DFT results

wurtzite carborundum, vanadium substitutional on Si by r²SCAN, against HSE06's band edges -> defect's donor level, below the conduction-band bottom 1.75 eV, defect's acceptor level, above the valence-band top 2.14 eV, defect's deepest level, from the nearer band edge 1.42 eV